First-principles data

| formula | symmetry | case | functional | remark | work function φ [eV] | measured |
|---|---|---|---|---|---|---|
| V5Al3 | I4/mmm, tetragonal | (100) surface plane, t_film = 3.7 Å | r2SCAN | - | 4.40 | - |
| Sc2As | P4/nmm | (001) surface, 14.8 Å film | r2SCAN | - | 2.51 | - |
| AlB2-type tantalum diboride | P6/mmm, hexagonal | (11-20) surface plane, t_film = 9.3 Å | BLYP | - | 4.46 | TaB2 (P6/mmm): work function = 4.06 eV (extrapolated to 0 K from linear high-temperature dependence) |
| Ga8Al3 | C2/m, monoclinic | (100) surface plane, t_film = 8.5 Å | PBEsol+SOC | doubtful: the cells may differ in a second way, such as a distortion that only some of them made, so their differences needn't come from the stated change | 4.34 | - |
| YZn2Ge2 | Cmcm, orthorhombic | (001) surface plane, t_film = 7.9 Å | r2SCAN | - | 4.02 | - |
| Zr2FeSi2 | C2/m, monoclinic | (010) surface plane, t_film = 3.9 Å | HSE06 | doubtful: the cells may be in different spin or electronic states, so their differences needn't come from the stated change | 4.31 | - |
| CaCoGa4 | Pmma, orthorhombic | (001) surface plane, t_film = 13.5 Å | PBEsol | - | 3.21 | - |
| WPtAu | P4/nmm, tetragonal | (001) surface plane, t_film = 12.3 Å | r2SCAN | doubtful | 5.08 | - |
| CrRh8 | - | (100) film, about 8 Å thick ({110} on the underlying cubic axes) | PBEsol | - | 4.56 | - |
| Ba3SiCl2 | Immm, orthorhombic | (100) surface plane, t_film = 7.0 Å | PBEsol | - | 1.95 | - |
| HfTi3Bi2P2 | P3m1, trigonal | (11-20) surface plane, t_film = 3.7 Å | HSE06 | - | 4.54 | - |
| Heusler ScPd2In | Fm-3m | (110) surface, 4.6 Å film | vdW-DF3-opt1 | - | 4.02 | - |
| TaIr | P4/mmm, tetragonal | (110) surface plane, t_film = 6.0 Å | r2SCAN+SOC | - | 4.74 | - |
| Co2PtNi | I4/mmm | (100) surface, 7.2 Å film | HSE06 | - | 4.42 | - |
| NdRhSi3 | I4mm | (100) surface, 4.2 Å film | PBEsol | - | 4.25 | - |
| Pd7CuAs2 | I4/mmm, tetragonal | (100) surface plane, t_film = 4.0 Å | r2SCAN | - | 4.62 | - |
| CoMoAs2 | P63/mmc, hexagonal | (10-10) surface plane, t_film = 11.8 Å | PBEsol | - | 4.82 | - |
| AgCu3 | P4/nmm, tetragonal | (101) surface plane, t_film = 8.0 Å | LDA | - | 4.53 | - |
| ScIn2AlN4 | R3m, rhombohedral | (11-20) surface plane, t_film = 4.7 Å | r2SCAN | - | 4.45 | - |
| Y3ZnGa3Ge2 | P-62m, hexagonal | (10-10) surface plane, t_film = 12.2 Å | PBEsol | - | 3.08 | - |
| HfNbPd | P4/nmm, tetragonal | (100) surface plane, t_film = 8.5 Å | LDA | - | 3.97 | - |
| CaLaYAg | P4mm | (110) surface, 7.7 Å film | r2SCAN | - | 2.85 | - |
| MgSc2Mn | P4/mmm, tetragonal | (110) surface plane, t_film = 4.5 Å | LDA+SOC | - | 3.49 | - |
| Ag2TcI6 | R-3 | sheet, 2 layers | rVV10 | - | 5.60 | - |
| MnNi2 | - | slab cut parallel to the (001) plane, parent-cubic {100} orientation, thickness of about 11 Å, with replacement of the outermost manganese by iron | BEEF-vdW | - | 4.93 | - |
| B1 gallium phosphide | - | (001) surface plane, t_film = 10.2 Å | PBEsol | - | 4.68 | GaP (F-43m): work function = 4.8 eV |
| MgYAl4 | - | (100) film, about 9 Å thick ({11-20} on the underlying hexagonal axes) | HSE06 | - | 4.09 | - |
| Co3Ga2Al2 | R-3m, rhombohedral | (0001) surface plane, t_film = 12.8 Å | SOGGA | - | 4.78 | - |
| Mg3Ag3Zn2 | Immm, orthorhombic | (100) surface plane, t_film = 6.7 Å | HSEsol | - | 3.42 | - |
| Ti2TaFe | P4/mmm | (110) surface, 12.6 Å film | r2SCAN+rVV10 | - | 4.41 | - |
| Nb2AgF12 | - | point defect O_F (site 3 of 6) in a sheet, 1 out of 24 | LDA | doubtful | 8.38 | - |
| NbW3 | Fm-3m, cubic | (110) surface plane, t_film = 4.5 Å | HSE12s+SOC | - | 4.56 | - |